First-principles data

SevenNet-l3i5 (machine-learned potential) gives Al4CuTi [Amm2] a K_0 of 99 GPa. DFT (PBEsol) predicts that a neutral As vacancy in B6As [R-3m] (56-atom cell, As-rich) has an E_form of 5.77 eV. revPBE gives a (100) slab of θ-Al2O3 (11.6 Å thin film) (remark: doubtful: it includes the strain energy of another functional's geometry) an E_surf of 0.46 J/m². Experiment gives Al2O3 (phase not stated) a mean surface energy of 0.905 J/m² (polycrystal). revTPSS predicts that a (001) slab of rutile HfO2 (8.0 Å thin film) has a computed band gap of 3.44 eV. In experiments on bulk HfO2 (monoclinic, P21/c), the band gap is 5.7 eV. MACE-MPA-0 (machine-learned potential) predicts that a (11-20) slab of ScLuO3 [P3m1] (3.4 Å thin film) has an E_surf of 1.21 J/m². DFT (PBEsol) gives a (010) slab of SrCl2 [Pnnm] (6.6 Å thin film) an E_surf of 0.26 J/m². DFT (PBE) gives a (10-10) slab of MnCrTe2 [P-3m1] (10.6 Å thin film) (remark: doubtful: it includes the strain energy of another functional's geometry) an E_surf of 0.45 J/m². DFT (r2SCAN) predicts that a neutral carbon vacancy defect (Vac_C) (next to 1 Si) in Sn2Si3C2Ge3 [P1] (pure-element reservoirs, 30-atom supercell) (remark: doubtful: it includes the strain energy of another functional's geometry) has an E_form of -0.14 eV.